First-principles data

With r2SCAN+U, we obtain for Li4ZnMnO6 [C2] a volume of 8.5 Å³ per atom.
Calculations on C₁₄H₂₆N₄O₈S [P1] with r2SCAN+rVV10 yield a volume of 8.7 Å³ per atom.
Calculations on Li₃AgO₃ [P4₂/mnm] with r²SCAN yield a volume of 10.5 Å³ per atom.
With r²SCAN, we obtain for Ba₄SrAl₅Sn [P6̄m2] a volume of 31.6 Å³ per atom.
With r²SCAN, we obtain for Zr₅MnAs₃ [P6₃/mcm] a volume of 18.5 Å³ per atom.
Calculations on SrLaPt4 [F-43m] with r²SCAN yield a volume of 19.9 Å³ per atom.
Calculations on V6NiAs [Pm-3] with r²SCAN yield a volume of 12.9 Å³ per atom.
Calculations on Am₂O(PO₄)₂ [Cmce] with r²SCAN yield a volume of 15.1 Å³ per atom.
With r²SCAN, we obtain for CaGe [Cmcm] a volume of 24.7 Å³ per atom.
Calculations on CsGd₂CuTe₄ [C2/m] with r2SCAN+rVV10 yield a volume of 34.3 Å³ per atom.
Calculations on BaGe₂Br₆ [C2/m] with r2SCAN+rVV10 yield a volume of 33.6 Å³ per atom.
With r²SCAN, we obtain for Sc₂VFe₃ [P6₃/mmc] a volume of 15.3 Å³ per atom.